DFT results

[r2SCAN meta-GGA] MnSrBaO4 [I4mm, tetragonal], La at the Sr position, 1 in every 4 substituted: lattice constant a = 3.895 angstrom, cell length c = 12.80 angstrom, average bond length at the dopant site (9 nearest neighbors) = 2.612 angstrom, relative change in volume per atom = 1.159 %